Q: What does rVV10 give for C5F3BrOS in P21/c (remark: doubtful: it relaxed to a cell whose proportions differ from the given one's by over 8%)?
A: The bulk modulus B<sub>0</sub> is 12 GPa.